crystal & space group & system & method & remark & result \\
\hline
ScSiTe & P4/nmm & spin-restricted & r2SCAN & - & formation energy per atom -0.78 eV per atom \\
LiAlHf2N4 & Pc & - & r2SCAN & - & magnetic moment per atom 0.00 μ_B/atom \\
InPt & P213 & - & r2SCAN & - & bulk modulus B 157 GPa \\
CdCu2GeTe2S2(100) slab & C2 & alternative termination & r2SCAN & may be polar & surface formation energy 0.77 J m-2 \\
MgVP4O12 & C2/c & (111) surface & r2SCAN+U & - & surface formation energy 0.91 J m-2 \\
WGdO4Cl & C2/m & - & r2SCAN & - & calculated bandgap energy 3.69 eV \\
CuNdLi2OSeS & Pmmn & - & r2SCAN+rVV10 & - & D_calc 5.07 g/cm³; E_compound − E_competing phases 30 meV atom⁻¹ \\
CdCa3Se4 & I4/mmm & neutral vacancy on the Se sublattice & r2SCAN+rVV10 & - & change in total supercell magnetisation on introducing a vacancy 0.00 μ_B \\
Mo3V2O14 & P21/m & Cu in an interstitial position & r2SCAN & - & volume occupied by a single inserted Cu atom -8.9 Å³; change in the cell's net magnetic moment due to a single copper interstitial 1.01 μ_B \\
AlLa3O6 & Cmc21 & - & G0W0 from r2SCAN & - & lowest direct r2SCAN+G0W0 bandgap 7.00 eV; offset of the smallest direct gap above the band gap in G0W0 starting from r2SCAN 0.15 eV \\
Bi3SnTi6Cs & C2/m & - & r2SCAN+rVV10 & - & D_calc 7.29 g/cm³; E_compound − E_competing phases -11 meV atom⁻¹; atomization energy per atom 4.14 eV per atom; density of states at the Fermi energy 0.58 per eV per atom \\
Zn3HgSe2S2 & C2 & - & r2SCAN & - & mean atomic volume 22.6 Å3/atom \\
TaTi24N26 & P3m1 & - & r2SCAN & - & mean atomic volume 9.5 Å3/atom \\
W2Ti3N6 & Cmmm & - & r2SCAN & - & mean atomic volume 10.2 Å3/atom \\
Si39BC39Sb & P1 & - & r2SCAN & - & D_calc 3.35 g/cm³; atomization energy per atom 6.34 eV per atom \\
Ga2Pt3Si4(101) slab & Imm2 & - & RPBE & on the Ga2Si side of (101), next to Pt and Si & dissociative adsorption barrier of gas-phase H2 (RPBE) 0.92 eV; E_TS for H2 dissociation in RPBE 0.92 eV; E_ads(dissociated H2, adjacent fragments, RPBE) -0.06 eV \\